First-principles data

Calculations on orthorhombic In2ClI (space group Amm2) with LDA yield a conduction-band effective mass of 0.25 m0. Calculations on trigonal AlInGa2O6 (space group P-3m1) with PBE yield a conduction-band effective mass of 0.23 m0. Calculations on orthorhombic KCO2 (space group Pbam) (under +3% shear between [010] and [001]) with PBEsol yield a conduction-band effective mass of 1.43 m0. Calculations on monoclinic Sc3Y2Al3N8 (space group Cm) (-2.4% biaxial strain parallel to (010), zero out-of-plane strain) with r2SCAN yield a conduction-band effective mass of 0.42 m0. Calculations on monoclinic GeHf2N4 (space group Pm) with PBEsol yield a conduction-band effective mass of 0.41 m0. With LDA, we obtain for cubic cesium lead bromide (space group Pm-3m) (uniaxially strained by +1.5% along [110]) (remark: doubtful: the result may have an error that comes from the set-up or the analysis) a conduction-band effective mass of 0.20 m0. With PBEsol, we obtain for rhombohedral ZnTiI6 (space group R-3) a conduction-band effective mass of 1.08 m0. With TPSS, we obtain for orthorhombic InB2N3 (space group Cmcm) a conduction-band effective mass of 0.43 m0.